First-principles data

Crystal & Symmetry & System & Functional & net spin moment [μB per atom] \\
\hline
GdCoNi4 & Cmmm, No. 65 & +1.5% uniaxial strain along [100] & GGA-PBEsol & 1.6 \\
As$_2$Fe$_2$O$_7$Rb$_2$ & Imm2 & - & PBE+U & 0.0 \\
GeNa$_2$NiO$_4$ & Pc & - & PBE+U & 0.2 \\
iron monoarsenide & P6$_3$/mmc & starting from the P63/mmc structure & GGA-PBE & 0.4 \\
ZrMnAu & C2/m & -3% biaxial strain in the (010) plane & GGA-PBE & 1.0 \\
zircon gadolinium orthovanadate & - & - & PBE+U & 1.2 \\
IrLi$_2$MoO$_6$ & R3 & - & GGA-PBEsol & 0.1 \\
BaMnO$_4$Sr & Pna2$_1$ & - & r²SCAN & 0.4 \\
Se$_5$TaV & I4mm & - & HSE & 0.1 \\
W3Mo3Co7 & R3m & - & GGA-PBE & 0.1 \\
manganese(II) telluride & Cmcm & biaxially strained by +4.5% in the (001) plane & HSE & 0.0 \\
CoMnPtRu & P4mm & same cell size and shape as MnFePtCo & GGA-PBEsol & 1.4 \\